compound & symmetry & method & remark & Pugh's ductility index (B/G) & longitudinal sound velocity vL [km/s] & vt [km/s] & average sound velocity [km/s] & Debye temperature [K] & minimum lattice contribution to the thermal conductivity [W m⁻¹ K⁻¹] \\
\hline
Cs₃VO(CO₃)(O₂)₂ & Cm, monoclinic & r2SCAN meta-GGA & - & 2.82 & 3.09 & 1.52 & 1.71 & 190 & 0.48 \\
Y4ScMg3 & P4/mmm & r2SCAN meta-GGA & metallic, and in good metals electrons carry most of the heat & 1.80 & 4.62 & 2.61 & 2.90 & 284 & 0.59 \\
Zr₄Pd₃Au & Pm, monoclinic & r2SCAN meta-GGA & metallic, and in good metals electrons carry most of the heat & 4.47 & 4.44 & 1.84 & 2.09 & 231 & 0.63 \\
SrCa8Bi6 & R-3 & r²SCAN+rVV10 & - & 2.02 & 3.18 & 1.74 & 1.94 & 175 & 0.34 \\